Calculated properties

cation-anion co-doped ZrO$_2$ (La on 6.25% of metal sites, F on 3.12% of anion sites) in the antipolar orthorhombic Pbca phase, no applied stress, one SQS realization with cell contents Zr$_{30}$La$_2$O$_{62}$F$_2$ by r2SCAN+rVV10 → average QTAIM atomic charge of La 2.17 e, average QTAIM atomic charge of Zr 2.69 e, average QTAIM atomic charge of O -1.34 e, average QTAIM atomic charge of F -0.81 e